Simulation summary

Q: What does DD-PBE0 give for an O vacancy holding one H in amorphous InGaZnO4 of low density (5.53 g/cm³) (Fermi level at the conduction band minimum, against ½O2 and ½H2) (remark: a learned potential made the glass; not checked against measurements; some of its traps are shallow in r2SCAN, and may ionise in a larger cell)?
A: The standard deviation over sites of the formation energy (charge -1) is 0.50 eV.

Q: What does RPBE//r²SCAN+rVV10 give for the reaction Mo(CO)6 → Mo(CO)5* + CO (neutral ligand's displacement) on OH-terminated α-cristobalite SiO₂(101), 4.9 single SiOH/nm² (1.63 nm² cell) (remark: not checked against measurements)?
A: The adsorption energy before reaction (negative if bound) is 0.31 eV, the reaction energy (from the separated reactants to the separated products) is 1.17 eV, the reaction energy (from the separated reactants to the adsorbed products, before desorption) is 1.30 eV and the desorption energy of the gaseous product is -0.12 eV.